First-principles data

tetragonal PdRuSi2 (P4mm), same cell size and shape as NiPdSi2 | PBEsol | theoretical band gap Eg 0.00 eV
hexagonal InGaTe3 (P61) | TPSS | theoretical band gap Eg 0.90 eV
monoclinic MgSnAs2O8 (C2/m), same cell size and shape as MgSnP2O8 | DD-PBE0 | theoretical band gap Eg 5.05 eV
rhombohedral ordered Al0.5In0.5S (R-3m) | PBEsol | theoretical band gap Eg 0.00 eV